Computed values

| compound | space group | method | result | observed |
|---|---|---|---|---|
| Li₂SnSe₃ | Cc, No. 9 | r2SCAN+rVV10, an upper bound | stabilisation energy of the polar phase relative to the non-polar reference 24.2 meV atom⁻¹; polarisation switching energy barrier Eb 65.9 meV atom⁻¹ | - |
| Cs2Sn2O3 | Pmmn | r2SCAN+rVV10 | magnetization M 0.00 μB per atom | - |
| LiSrH₂F | P4mm, No. 99 | DFT-r2SCAN | calculated density 3.48 g/cm³; formation energy with respect to competing phases 23 meV atom⁻¹; cohesive energy of the solid 3.44 eV atom⁻¹ | - |
| HgBeCl4 | P42/m | DFT-HSE06 | theoretical band gap Eg 4.69 eV | - |
| ZrSi₂ | Fddd, No. 70 | DFT-r2SCAN | calculated density 4.93 g/cm³; DOS at the Fermi level 0.317 per eV per atom | ZrSi2 (orthorhombic, Cmcm): density 4880 kg/m³ |
| CeMo2P2 | I4/mmm | DFT-PBE | highest magnetic moment on any atom 0.62 Bohr magnetons; μ_0M_s 0.00 T; abs((N_↑ − N_↓)/(N_↑ + N_↓)) at EF 0.0 %; energy gain of the FM state over the most stable alternative spin configuration -2 meV per magnetic atom | - |
| TaOI₂ | Pmma, No. 51 | DFT-HSE06 | theoretical band gap Eg 1.68 eV | - |
| NaLaS₂ | R-3m, No. 166 | r2SCAN, Reuss's bound at 300 K | Reuss bulk modulus KR at 300 K (r2SCAN) 36.4 GPa | - |